Q: What does r²SCAN+rVV10 give for Cs2BiS2 (Pc, no. 7)?
A: The enthalpy of formation is -1.01 eV atom⁻¹.